Simulation summary

Calculations on polar orthorhombic (Pca21) Hf0.5Zr0.5O2 with Gd on 6.25% of the cation sites and F on 3.12% of the anion sites (cell relaxed to zero stress, single Hf15Zr15Gd2O62F2 SQS, all units switched together through Pbcm, oxygen penetrating the cation planes) with r2SCAN meta-GGA (remark: the same calculation in r2SCAN+rVV10 missed its lab check; real films switch at far lower fields) yield an intrinsic coercive field for forward switching, from the steepest slope of the energy path of 15.8 MV/cm and a theoretical intrinsic coercivity from the steepest slope of the polarization-reversal path, backward of 15.7 MV/cm. With DFT-LDA, we obtain for polar orthorhombic (Pca21) HfO2 with Ti on 6.25% of the cation sites (biaxially strained (+1%) (111) film, single Hf30Ti2O64 SQS, coherent polarization reversal by exchange of the polar and nonpolar spacer layers) (remark: the same calculation in r2SCAN+rVV10 missed its lab check; real films switch at far lower fields) an intrinsic coercive field for forward switching, from the steepest slope of the energy path of 15.2 MV/cm and a theoretical intrinsic coercivity from the steepest slope of the polarization-reversal path, backward of 15.2 MV/cm. Calculations on polar orthorhombic (Pca21) ZrO2 with Ti on 6.25% of the cation sites (biaxially strained (+1%) (111) film, single Zr30Ti2O64 SQS, coherent polarization reversal by exchange of the polar and nonpolar spacer layers) with DFT-LDA (remark: the same calculation in r2SCAN+rVV10 missed its lab check; real films switch at far lower fields) yield an intrinsic coercive field for forward switching, from the steepest slope of the energy path of 9.3 MV/cm and a theoretical intrinsic coercivity from the steepest slope of the polarization-reversal path, backward of 9.3 MV/cm. Calculations on HfO2 in the polar orthorhombic Pca2_1 structure with W replacing 12.5% of the cations and 6.25% of the cation sites left empty for charge compensation (σ = 0, one Hf26W4O64 SQS supercell, coherent polarization reversal with polar/spacer layer exchange) with r2SCAN+rVV10 (remark: this method missed its lab check; real films switch at far lower fields) yield an intrinsic coercive field for forward switching, from the steepest slope of the energy path of 11.4 MV/cm and a theoretical intrinsic coercivity from the steepest slope of the polarization-reversal path, backward of 7.3 MV/cm. Calculations on polar orthorhombic (Pca21) Hf0.5Zr0.5O2 with Ce on 6.25% of the cation sites ((111) epitaxial film, biaxial strain of +2%, alloy modelled by one Hf15Zr15Ce2O64 SQS, spatially uniform switching by oxygen transit through the metal planes, via Pbcm) with r2SCAN meta-GGA (remark: the same calculation in r2SCAN+rVV10 missed its lab check; real films switch at far lower fields) yield an intrinsic coercive field for forward switching, from the steepest slope of the energy path of 16.2 MV/cm and a theoretical intrinsic coercivity from the steepest slope of the polarization-reversal path, backward of 16.5 MV/cm. Calculations on wurtzite AlN with Be on 16.7% of the cation sites and Hf on 16.7% of the cation sites (stress-free, one quasi-random Al32Be8Hf8N48 cell, uniform polarization reversal through the layered hexagonal structure) with DFT-LDA (remark: the same calculation in r2SCAN+rVV10 missed its lab check; real films switch at far lower fields) yield an intrinsic coercive field for forward switching, from the steepest slope of the energy path of 15.7 MV/cm and a theoretical intrinsic coercivity from the steepest slope of the polarization-reversal path, backward of 15.1 MV/cm. With r2SCAN meta-GGA, we obtain for Y-doped polar orthorhombic ZrO2 (Pca2₁) with Y on 6.25% of cation sites and charge-compensating vacancies on 1.56% of O sites ((001) epitaxial film, biaxial strain of -1%, alloy modelled by one Zr30Y2O63 SQS, spatially uniform switching by oxygen transit through the metal planes, via Pbcm) (remark: the same calculation in r2SCAN+rVV10 missed its lab check; real films switch at far lower fields) an intrinsic coercive field for forward switching, from the steepest slope of the energy path of 15.9 MV/cm and a theoretical intrinsic coercivity from the steepest slope of the polarization-reversal path, backward of 15.3 MV/cm. With r2SCAN+rVV10, we obtain for wurtzite GaN with 2.08% Zn on the cation sublattice and 2.08% O on the anion sublattice (stress-free, single Ga47ZnN47O special quasirandom structure, collective polarization reversal through the hexagonal-BN-like intermediate) (remark: this method missed its lab check; real films switch at far lower fields) an intrinsic coercive field for forward switching, from the steepest slope of the energy path of 40.2 MV/cm and a theoretical intrinsic coercivity from the steepest slope of the polarization-reversal path, backward of 40.2 MV/cm. Calculations on polar orthorhombic (Pca21) ZrO2 with Ce on 6.25% of the cation sites (stress-free, one Zr30Ce2O64 SQS, homogeneous ferroelectric reversal along the tetragonal-mediated path) with DFT-LDA (remark: the same calculation in r2SCAN+rVV10 missed its lab check; real films switch at far lower fields) yield an intrinsic coercive field for forward switching, from the steepest slope of the energy path of 8.4 MV/cm and a theoretical intrinsic coercivity from the steepest slope of the polarization-reversal path, backward of 8.0 MV/cm. With DFT (PBEsol), we obtain for wurtzite AlN ((0001) film at -2% biaxial strain, uniform polarization reversal through the layered hexagonal structure) (remark: the same calculation in r2SCAN+rVV10 missed its lab check; real films switch at far lower fields) an intrinsic coercive field for forward switching, from the steepest slope of the energy path of 45.3 MV/cm and a theoretical intrinsic coercivity from the steepest slope of the polarization-reversal path, backward of 45.4 MV/cm. Calculations on Pca21-phase ZrO2 doped with 3.12% Y and 3.12% Sc (cation-site basis) and containing 1.56% compensating O vacancies (O-site basis) (stress-free, one Zr30YScO63 SQS, homogeneous ferroelectric reversal along the tetragonal-mediated path) with r2SCAN meta-GGA (remark: the same calculation in r2SCAN+rVV10 missed its lab check; real films switch at far lower fields) yield an intrinsic coercive field for forward switching, from the steepest slope of the energy path of 8.4 MV/cm and a theoretical intrinsic coercivity from the steepest slope of the polarization-reversal path, backward of 7.3 MV/cm. With DFT (PBEsol), we obtain for wurtzite GaN with Sc on 25% of the cation sites ((0001) film at +2% biaxial strain, one quasi-random Ga36Sc12N48 cell, uniform polarization reversal through the layered hexagonal structure) (remark: the same calculation in r2SCAN+rVV10 missed its lab check; real films switch at far lower fields) an intrinsic coercive field for forward switching, from the steepest slope of the energy path of 21.9 MV/cm and a theoretical intrinsic coercivity from the steepest slope of the polarization-reversal path, backward of 21.9 MV/cm. With r2SCAN+rVV10, we obtain for Ga-doped polar orthorhombic Hf0.5Zr0.5O2 (Pca2₁) with Ga on 6.25% of cation sites and charge-compensating vacancies on 1.56% of O sites ((001) epitaxial film, biaxial strain of -3%, alloy modelled by one Hf15Zr15Ga2O63 SQS, spatially uniform switching by oxygen transit through the metal planes, via Pbcm) (remark: this method missed its lab check; real films switch at far lower fields) an intrinsic coercive field for forward switching, from the steepest slope of the energy path of 13.4 MV/cm and a theoretical intrinsic coercivity from the steepest slope of the polarization-reversal path, backward of 12.0 MV/cm. With r2SCAN meta-GGA, we obtain for Pca2₁ ZrO2 with Gd on 6.25% and Ta on 6.25% of the cation sites (stress-free, one Zr28Gd2Ta2O64 SQS, homogeneous ferroelectric reversal along the tetragonal-mediated path) (remark: the same calculation in r2SCAN+rVV10 missed its lab check; probably an upper bound; real films switch at far lower fields) an intrinsic coercive field for forward switching, from the steepest slope of the energy path of 9.8 MV/cm and a theoretical intrinsic coercivity from the steepest slope of the polarization-reversal path, backward of 8.1 MV/cm. Calculations on wurtzite GaN with Zn on 16.7% of the cation sites and Hf on 16.7% of the cation sites (stress-free, one quasi-random Ga32Zn8Hf8N48 cell, uniform polarization reversal through the layered hexagonal structure) with DFT-LDA (remark: the same calculation in r2SCAN+rVV10 missed its lab check; real films switch at far lower fields) yield an intrinsic coercive field for forward switching, from the steepest slope of the energy path of 23.8 MV/cm and a theoretical intrinsic coercivity from the steepest slope of the polarization-reversal path, backward of 24.9 MV/cm. Calculations on polar orthorhombic (Pca21) ZrO2 with Ta on 12.5% of the cation sites and N on 6.25% of the anion sites (cell relaxed to zero stress, single Zr28Ta4O60N4 SQS, all units switched together through Pbcm, oxygen penetrating the cation planes) with DFT-LDA (remark: the same calculation in r2SCAN+rVV10 missed its lab check; real films switch at far lower fields) yield an intrinsic coercive field for forward switching, from the steepest slope of the energy path of 15.8 MV/cm and a theoretical intrinsic coercivity from the steepest slope of the polarization-reversal path, backward of 15.3 MV/cm. With r2SCAN+rVV10, we obtain for Al-doped polar orthorhombic ZrO2 (Pca2₁) with Al on 6.25% of cation sites and charge-compensating vacancies on 1.56% of O sites ((111) epitaxial film, biaxial strain of +2%, alloy modelled by one Zr30Al2O63 SQS, spatially uniform switching by oxygen transit through the metal planes, via Pbcm) (remark: this method missed its lab check; the polar phase is strongly distorted; real films switch at far lower fields) an intrinsic coercive field for forward switching, from the steepest slope of the energy path of 12.9 MV/cm and a theoretical intrinsic coercivity from the steepest slope of the polarization-reversal path, backward of 15.0 MV/cm. Calculations on Pca2₁ ZrO2 with La on 3.12% and Nb on 3.12% of the cation sites (cell relaxed to zero stress, single Zr30LaNbO64 SQS, all units switched together through Pbcm, oxygen penetrating the cation planes) with DFT (PBEsol) (remark: the same calculation in r2SCAN+rVV10 missed its lab check; real films switch at far lower fields) yield an intrinsic coercive field for forward switching, from the steepest slope of the energy path of 14.5 MV/cm and a theoretical intrinsic coercivity from the steepest slope of the polarization-reversal path, backward of 14.7 MV/cm. With DFT-LDA, we obtain for wurtzite GaN ((0001) film at 0% biaxial strain, uniform polarization reversal through the layered hexagonal structure) (remark: the same calculation in r2SCAN+rVV10 missed its lab check; real films switch at far lower fields) an intrinsic coercive field for forward switching, from the steepest slope of the energy path of 47.7 MV/cm and a theoretical intrinsic coercivity from the steepest slope of the polarization-reversal path, backward of 47.7 MV/cm. Calculations on wurtzite AlN with B on 16.7% of the cation sites, with the dopants filling adjacent basal planes in turn (stress-free, Al40B8N48 cell, uniform polarization reversal through the layered hexagonal structure) with r2SCAN meta-GGA (remark: the same calculation in r2SCAN+rVV10 missed its lab check; real films switch at far lower fields) yield an intrinsic coercive field for forward switching, from the steepest slope of the energy path of 38.2 MV/cm and a theoretical intrinsic coercivity from the steepest slope of the polarization-reversal path, backward of 38.5 MV/cm. With DFT (PBEsol), we obtain for wurtzite-structure GaN with 41.7% of its cation sites occupied by Sc ((0001) film, +2% biaxial strain, Ga28Sc20N48 SQS cell, homogeneous polarization switching via the h-BN-like structure) (remark: the same calculation in r2SCAN+rVV10 missed its lab check; real films switch at far lower fields) an intrinsic coercive field for forward switching, from the steepest slope of the energy path of 13.4 MV/cm and a theoretical intrinsic coercivity from the steepest slope of the polarization-reversal path, backward of 13.5 MV/cm. Calculations on Al-doped polar orthorhombic HfO2 (Pca2₁) with Al on 6.25% of cation sites and charge-compensating vacancies on 1.56% of O sites (cell relaxed to zero stress, single Hf30Al2O63 SQS, all units switched together through Pbcm, oxygen penetrating the cation planes) with DFT-LDA (remark: the same calculation in r2SCAN+rVV10 missed its lab check; real films switch at far lower fields) yield an intrinsic coercive field for forward switching, from the steepest slope of the energy path of 19.9 MV/cm and a theoretical intrinsic coercivity from the steepest slope of the polarization-reversal path, backward of 17.3 MV/cm. With DFT (PBEsol), we obtain for Pca2₁ Hf0.5Zr0.5O2 with In on 6.25% and Ta on 6.25% of the cation sites (σ = 0, one Hf14Zr14In2Ta2O64 SQS supercell, coherent polarization reversal with polar/spacer layer exchange) (remark: the same calculation in r2SCAN+rVV10 missed its lab check; another path to the same state is lower; real films switch at far lower fields) an intrinsic coercive field for forward switching, from the steepest slope of the energy path of 13.9 MV/cm and a theoretical intrinsic coercivity from the steepest slope of the polarization-reversal path, backward of 14.3 MV/cm. With DFT (PBEsol), we obtain for Zn-Ta co-doped wurtzite GaN with 8.33% Zn and 4.17% Ta on the cation sites (stress-free, single Ga42Zn4Ta2N48 special quasirandom structure, collective polarization reversal through the hexagonal-BN-like intermediate) (remark: the same calculation in r2SCAN+rVV10 missed its lab check; real films switch at far lower fields) an intrinsic coercive field for forward switching, from the steepest slope of the energy path of 32.1 MV/cm and a theoretical intrinsic coercivity from the steepest slope of the polarization-reversal path, backward of 33.1 MV/cm.